HISS predicts that Cr on Ti's site in tetragonal SrTiO3 in I4/mcm (net spin 1 μB at charge +1 and 2 μB at charge 0) (remark: depends on the cell's size; may include a distortion of the host itself) has a total mass-weighted distortion ΔQ (+1/0) of 2.96 amu^½ Å and a ΔR$_{max}$ between charge states +1 and 0 of 0.24 Å.
LAK on r2SCAN geometries gives a Zn atom (neighbours O at 1.90, 2.17 and 2.17 Å; H at 1.57 Å; nearest metal Zn at 2.82 Å; 1.57 Å from the defect) at interstitial H (charge -1; as H on metal; nearest metals Zn at 1.6 Å, Zn at 1.8 Å, Ga at 2.5 Å, Zn at 3.1 Å and In at 3.2 Å) in a-InGaZnO (In:Ga:Zn = 1:3:6) (remark: such values missed their lab check; a learned potential made the glass; usually not the lowest form at this charge; the sign means little, as η is near 1) a ⁶⁷Zn quadrupolar coupling constant C_Q of -43.3 MHz and a quadrupolar asymmetry parameter η$_Q$ of 0.91.
HSE06-D3(BJ)//r2SCAN+rVV10 predicts that the reaction Si-H* + Co(iPr-amd)2 → Si-Co(iPr-amd)* + HiPr-amd (ligand exchange on a hydrogen-ended surface; iPr-amd = N,N'-diisopropylacetamidinato) on Si(100)-(2×1):H, one H per surface dimer atom (1.18 nm² surface cell) (remark: not checked against measurements; a structure isn't fully relaxed) has an adsorption energy before reaction, E(adsorbed) − E(separated) of -0.98 eV, a reaction energy with both reactants and products at infinite separation of 0.40 eV, an energy of reaction from isolated reactants to isolated products, at the best site identified of 0.35 eV and a reaction energy from separated reactants to adsorbed products, before desorption of -1.21 eV.
HSE gives the Y–Ga complex (Y$_{\mathrm{Al}}$–Ga$_{\mathrm{Al}}$) in w-AlN (charge +1, spin 1/2, about C1 symmetry, nucleus: N with 3 Al at 1.88 to 1.90 Å and 1 Ga at 1.90 Å, 2.85 Å from the atom with the most spin) a local p-channel spin population (PAW-sphere projection) of 0.056 electrons.